Compound  Case  Method  Remark  Result
siloxane-terminated α-quartz SiO2(0001) surface  Cl atom (in Cl3Hf; bonded to Hf; Cl-Hf 2.30 Å; one of 2 alike) of the adsorbed product of the step HfCl4 → HfCl3* + Cl*, surface concentration Γ = 0.70 nm⁻²  r2SCAN ΔSCF on r2SCAN+rVV10 geometries  its lab check passed, but had no case like this; the product may have lower forms  binding energy Eb of the chlorine 2p3/2 level with respect to the vacuum level of the surface without adsorbates (calibrated to one measured line) 204.56 eV
hydroxylated m-HfO2(-111) with terminal and bridging OH coverages of 2.3 and 2.3 nm⁻²  Cl atom (bonded to Ga) of intact adsorbed GaCl3, surface concentration Γ = 0.76 nm⁻²  HSE06 ΔSCF on r2SCAN+rVV10 geometries  its lab check passed, but had no case like this  binding energy Eb of the chlorine 2p3/2 level with respect to the vacuum level of the surface without adsorbates (calibrated to one measured line) 204.02 eV
bare Mo(110)  Cl atom (in Cl3OW; bonded to W) of reacted WOCl4 (split into Cl3OW (on Mo) and Cl (on Mo)), coverage 0.89 per nm²  PBEsol ΔSCF on r2SCAN+rVV10 geometries  its lab check passed, but had no case like this; other products may be lower  Cl 2p3/2 BE (vs. EF, one-point calibration to experiment) 198.59 eV
hydroxylated m-ZrO2(-111) at a bridging OH coverage of 4.5 nm⁻²  Cl atom (bonded to Si; one of 3 alike) of intact adsorbed Si2Cl6, surface concentration Γ = 0.75 nm⁻²  r2SCAN ΔSCF on r2SCAN+rVV10 geometries  its lab check passed, but had no case like this; partly dissociated, with a bond stretched by over 18%; a bond of the surface opens  binding energy Eb of the chlorine 2p3/2 level with respect to the vacuum level of the surface without adsorbates (calibrated to one measured line) 204.09 eV
bare Si0.5Ge0.5(100), with buckled dimers (p(2×2))  Cl atom (bonded to Si of the surface) of reacted TiCl4 (split into Cl3Ti (on Ge and Si) and Cl (on Si)), coverage 0.82 per nm²  r2SCAN ΔSCF on r2SCAN+rVV10 geometries  its lab check passed, but had no case like this; one random arrangement of the alloy; other products may be lower  binding energy Eb of the chlorine 2p3/2 level with respect to the vacuum level of the surface without adsorbates (calibrated to one measured line) 203.65 eV
(2×2)-O_fcc/Ir(111) at θ_O = 0.25  Cl atom (bonded to Mo, and to Ir of the surface; one of 2 alike) of intact adsorbed MoCl5, surface concentration Γ = 0.98 nm⁻²  RPBE ΔSCF on r2SCAN+rVV10 geometries  its lab check passed, but had no case like this; may be in another magnetic state; at best metastable, as a reacted form is lower; a bond of the surface opens  Cl 2p3/2 BE (vs. EF, one-point calibration to experiment) 197.74 eV
hydroxylated wurtzite ZnO(0001), with 5.6 bridging OH per nm²  Cl atom (in ClHOSn; bonded to Sn) of the adsorbed product of the step O-SnCl3* + H2O → O-SnCl2(OH)* + HCl (earlier: SnCl4 binds at O-H and loses Cl as HCl), coverage 0.92 per nm²  r2SCAN ΔSCF on r2SCAN+rVV10 geometries  its lab check passed, but had no case like this; the slab has an unscreened polarization field; the slab's own field lowers the top's lines by roughly 0.2 eV against the substrate's; the product may have lower forms; less sure, as electrons probably drifted into a level that the hole pulls down  binding energy Eb of the chlorine 2p3/2 level with respect to the vacuum level of the surface without adsorbates (calibrated to one measured line) 202.24 eV
hydroxylated α-Al2O3(0001), with 15.3 bridging OH per nm²  Cl atom (in Cl3Ta; bonded to Ta) of the adsorbed product of the step O-H* + O-TaCl4* → (O)2TaCl3* + HCl (earlier: TaCl5 binds at O-H and loses Cl as HCl), coverage 0.73 per nm²  PBEsol ΔSCF on r2SCAN+rVV10 geometries  its lab check passed, but had no case like this; the product may have lower forms  binding energy Eb of the chlorine 2p3/2 level with respect to the vacuum level of the surface without adsorbates (calibrated to one measured line) 203.23 eV
adsorbate-free Co(0001)  Cl atom (bonded to Mo) of intact adsorbed MoOCl4, surface concentration Γ = 1.19 nm⁻²  RPBE ΔSCF on r2SCAN+rVV10 geometries  its lab check passed, but had no case like this; at best metastable, as a reacted form is lower; a charge-transfer final state, so the main line may lie higher  Cl 2p3/2 BE (vs. EF, one-point calibration to experiment) 197.74 eV
bare AlN(10-10)  Cl atom (in Cl3Si; bonded to Si; Cl-Si 2.07 Å; one of 2 alike) of the adsorbed product of the step Si2Cl6 → SiCl3* + SiCl3* (SiCl3 = trichlorosilyl), coverage 1.08 per nm²  r2SCAN ΔSCF on r2SCAN+rVV10 geometries  its lab check passed, but had no case like this; the product may have lower forms  binding energy Eb of the chlorine 2p3/2 level with respect to the vacuum level of the surface without adsorbates (calibrated to one measured line) 204.27 eV
clean 4H-SiC(11-20) surface  Cl atom (bonded to Si, and to Si of the surface) of intact adsorbed SiMe3Cl, surface concentration Γ = 0.93 nm⁻²  r2SCAN ΔSCF on r2SCAN+rVV10 geometries  its lab check passed, but had no case like this; at best metastable, as a reacted form is lower  binding energy Eb of the chlorine 2p3/2 level with respect to the vacuum level of the surface without adsorbates (calibrated to one measured line) 205.81 eV
a-Si3N4 carrying 4.3 F and 4.3 NH per square nanometre  Cl atom (bonded to Zr; one of 4 alike) of intact adsorbed ZrCl4, surface concentration Γ = 0.86 nm⁻²  r2SCAN ΔSCF on r2SCAN+rVV10 geometries  its lab check passed, but had no case like this; one small patch, and a learned potential made the glass; the surface is metastable, as it has a lower form  binding energy Eb of the chlorine 2p3/2 level with respect to the vacuum level of the surface without adsorbates (calibrated to one measured line) 203.88 eV
pristine (001) facet of C54-type TiSi2  Cl atom (in Cl3W; bonded to W, and to Ti of the surface; one of 2 alike) of reacted WCl6 (split into Cl3W (on Si and Ti) and 3 × Cl (on Ti)), surface concentration Γ = 0.64 nm⁻²  r2SCAN ΔSCF on r2SCAN+rVV10 geometries  its lab check passed, but had no case like this; the thin slab distorts; the surface is metastable, as it has a lower form; other products may be lower  Cl 2p3/2 BE (vs. EF, one-point calibration to experiment) 199.08 eV
bare Ru(0001)  Cl atom (bonded to P, and to Ru of the surface; one of 2 alike) of intact adsorbed PCl3, coverage 0.99 per nm²  r2SCAN ΔSCF on r2SCAN+rVV10 geometries  its lab check passed, but had no case like this; at best metastable, as a reacted form is lower  Cl 2p3/2 BE (vs. EF, one-point calibration to experiment) 198.99 eV
clean In0.5Ga0.5As(110) surface  Cl atom (bonded to Hf; one of 2 alike) of intact adsorbed HfCl4, surface concentration Γ = 0.69 nm⁻²  PBEsol ΔSCF on r2SCAN+rVV10 geometries  its lab check passed, but had no case like this; the alloy is an ordered stand-in  binding energy Eb of the chlorine 2p3/2 level with respect to the vacuum level of the surface without adsorbates (calibrated to one measured line) 203.58 eV
bare Ge(100) in the p(2×2) buckled-dimer reconstruction  Cl atom (bonded to Ta; Cl-Ta 2.26 Å) of intact adsorbed TaCl5, surface concentration Γ = 0.78 nm⁻²  r2SCAN ΔSCF on r2SCAN+rVV10 geometries  its lab check passed, but had no case like this; less sure, as electrons probably drifted into a level that the hole pulls down  binding energy Eb of the chlorine 2p3/2 level with respect to the vacuum level of the surface without adsorbates (calibrated to one measured line) 204.32 eV
TiN(111) slab capped by a complete layer of NH in place of the next N plane  Cl atom (bonded to Hf; accepting 2 H bonds from N; one of 4 alike) of intact adsorbed HfCl4, surface concentration Γ = 1.08 nm⁻²  PBEsol ΔSCF on r2SCAN+rVV10 geometries  its lab check passed, but had no case like this; an idealized termination  Cl 2p3/2 BE (vs. EF, one-point calibration to experiment) 198.08 eV
bare anatase TiO2(101)  Cl atom (bonded to Ta; 2.4 Å above the adsorbate-free surface's top heavy atom; one of 2 alike) of intact adsorbed TaCl5, coverage 0.86 per nm²  HSE06 ΔSCF on r2SCAN+rVV10 geometries  its lab check passed, but had no case like this  binding energy Eb of the chlorine 2p3/2 level with respect to the vacuum level of the surface without adsorbates (calibrated to one measured line) 204.29 eV
clean Cu2O(111) surface  Cl atom (in CH3AlCl; bonded to Al, and to Cu of the surface) of reacted AlMe2Cl (split into CH3AlCl (on Cu and O) and CH3O (with O from the slab, with no bond to the surface)), surface concentration Γ = 0.81 nm⁻²  HSE06 ΔSCF on r2SCAN+rVV10 geometries  its lab check passed, but had no case like this; another termination may be more stable; the surface is metastable, as it has a lower form; other products may be lower  binding energy Eb of the chlorine 2p3/2 level with respect to the vacuum level of the surface without adsorbates (calibrated to one measured line) 204.92 eV
bare InP(110)  Cl atom (in Cl2HSi; bonded to Si; one of 2 alike) of reacted SiHCl3 (split into Cl2HSi (on P) and Cl (on In)), coverage 0.68 per nm²  PBEsol ΔSCF on r2SCAN+rVV10 geometries  its lab check passed, but had no case like this; other products may be lower  binding energy Eb of the chlorine 2p3/2 level with respect to the vacuum level of the surface without adsorbates (calibrated to one measured line) 204.94 eV
adsorbate-free Al(111)  Cl atom (bonded to Si, and to Al of the surface; one of 2 alike) of intact adsorbed SiHCl3, surface concentration Γ = 0.91 nm⁻²  r2SCAN ΔSCF on r2SCAN+rVV10 geometries  its lab check passed, but had no case like this; partly dissociated, with a bond stretched by over 18%; at best metastable, as a reacted form is lower  Cl 2p3/2 BE (vs. EF, one-point calibration to experiment) 198.74 eV
bare GaN(10-10)  Cl atom (bonded to Ga of the surface) of reacted SiHCl3 (split into Cl2HSi (on Ga and N) and Cl (on Ga)), coverage 1.01 per nm²  HSE06 ΔSCF on r2SCAN+rVV10 geometries  its lab check passed, but had no case like this; other products may be lower  binding energy Eb of the chlorine 2p3/2 level with respect to the vacuum level of the surface without adsorbates (calibrated to one measured line) 203.45 eV
bare Pt(111)  Cl atom (in Cl4W; bonded to W; one of 3 alike) of the adsorbed product of the step WCl5 → WCl4* + Cl*, coverage 0.94 per nm²  PBEsol ΔSCF on r2SCAN+rVV10 geometries  its lab check passed, but had no case like this; the program warned about the relaxation's electronic state; the product may have lower forms  Cl 2p3/2 BE (vs. EF, one-point calibration to experiment) 198.12 eV
bromine-passivated Si(100)-2×1 surface with a single Br on every dimer atom  Cl atom (in Cl2MoO2; bonded to Mo; one of 2 alike) of reacted MoO2Cl2 (turned into BrCl2MoO2 (with Br from the slab, on Si)), surface concentration Γ = 0.85 nm⁻²  HSE06 ΔSCF on r2SCAN+rVV10 geometries  its lab check passed, but had no case like this; other products may be lower; less sure, as electrons probably drifted into a level that the hole pulls down  binding energy Eb of the chlorine 2p3/2 level with respect to the vacuum level of the surface without adsorbates (calibrated to one measured line) 203.64 eV
adsorbate-free Ta(110)  Cl atom (bonded to 3 Ta of the surface; one of 2 alike) of the adsorbed product of the step SiH2Cl* → SiH2* + Cl* (earlier: SiH2Cl2 dissociates at its bond to Cl), surface concentration Γ = 0.81 nm⁻²  RPBE ΔSCF on r2SCAN+rVV10 geometries  its lab check passed, but had no case like this; the product may have lower forms  Cl 2p3/2 BE (vs. EF, one-point calibration to experiment) 199.73 eV
distorted cubic TaN(100) without adsorbates  Cl atom (bonded to 2 Ta of the surface) of reacted SiCl2 (split into ClSi (on N and Ta) and Cl (on Ta)), surface concentration Γ = 0.65 nm⁻²  RPBE ΔSCF on r2SCAN+rVV10 geometries  its lab check passed, but had no case like this; the thin slab distorts; the surface is metastable, as it has a lower form; includes a rearrangement of the slab; the slab is probably too thin, so it may be 0.4 eV off; other products may be lower  Cl 2p3/2 BE (vs. EF, one-point calibration to experiment) 199.11 eV
bare Cu(100)  Cl atom (bonded to B, and to Cu of the surface; one of 2 alike) of intact adsorbed BCl3, coverage 0.99 per nm²  RPBE ΔSCF on r2SCAN+rVV10 geometries  its lab check passed, but had no case like this  Cl 2p3/2 BE (vs. EF, one-point calibration to experiment) 199.23 eV